{"compound": "Mg2S3SeZn2", "space_group": "R3m", "system": "Cd atom occupying a Zn lattice site (next to 4 S), 1/8 substitution", "method": "r2SCAN", "substitution energy [eV]": 0.28}
{"compound": "AsCuZr4", "space_group": "P4/mcc", "method": "r2SCAN", "atomic volume [Å³ per atom]": 19.5}
{"compound": "Al5PdRh4", "space_group": "P4/mmm", "system": "(1 1 0) surface, slab thickness = 4.2 Å", "method": "HSE06", "calculated bandgap energy [eV]": 0.00}
{"compound": "As5In8P2Sn", "space_group": "P2", "system": "closely spaced dopants", "method": "mBEEF", "remark": "doubtful: it includes the strain energy of another functional's geometry", "E_int of the pair (< 0 for attraction) [eV]": -0.419}
{"compound": "Hf3PtSe8", "space_group": "C2/m", "system": "neutral missing Se atom (site 3 of 4), 36-atom simulation cell", "method": "r2SCAN", "calculated max. energy gap near EF [eV]": 0.611, "calculated E_gap (HOMO-LUMO) [eV]": 0.000}
{"compound": "HgS3TeZn3", "space_group": "P3m1", "system": "Se atom occupying a S lattice site (next to 3 Hg and 1 Zn), 1/12 substitution", "method": "r2SCAN", "cell length a [angstrom]": 4.037, "cell length c [angstrom]": 13.33, "doped-site bond distance d_avg, averaged over the 4 nearest neighbours [angstrom]": 2.570, "volume change per atom [%]": 0.856}
{"compound": "bcc tungsten", "system": "substitutional Pd, 1/32 substitution", "method": "SOGGA11", "near-Fermi-level density of states (DOS, window half-width ≈ 0.4 eV) [states/eV per atom]": 0.529}
{"compound": "CoCu4", "system": "(0001) surface slab, thickness ≈ 10 Å, indexed as {111} in the underlying cubic cell, Ru substituted for the outermost Cu", "method": "MS-B86bl", "net magnetization [μB per atom]": 0.42}
{"compound": "KAsS3", "space_group": "P21", "system": "neutral S-on-As antisite, 30-atom cell, from the pure elements", "method": "LDA", "remark": "doubtful: it includes the strain energy of another functional's geometry", "defect formation enthalpy ΔHf [eV]": 1.02}
{"compound": "YbPtGe", "space_group": "Pnma", "system": "(001) surface, 11.2 Å film", "method": "PBEsol", "near-Fermi-level density of states (DOS, window half-width ≈ 0.2 eV) [states/eV per atom]": 2.163}
{"compound": "Be2Ru", "space_group": "P6_3/mmc", "system": "(10-10) surface, slab thickness = 7.5 Å", "experimental value": "bulk Be2Ru (phase not stated): band gap = 0 eV (a metal, no gap)", "method": "HSE03", "calculated bandgap energy [eV]": 0.00}
{"compound": "CuAlGe", "space_group": "F-43m", "method": "optB86b-vdW", "near-Fermi-level density of states (DOS, window half-width ≈ 0.4 eV) [states/eV per atom]": 0.264}